DFT results

Mg<sub>3</sub>Ti<sub>2</sub>O<sub>7</sub> (magnesium titanium oxide) in Cmc2<sub>1</sub> / r2SCAN / magnetization M: 0.00 μB per atom
SrMgSn<sub>2</sub>O<sub>6</sub> (strontium magnesium tin oxide) in R3 / r2SCAN+rVV10 / density: 5.99 g/cm^3 / E<sub>compound</sub> − E<sub>competing</sub> phases: 80 meV/atom / atomisation energy per atom: 5.14 eV per atom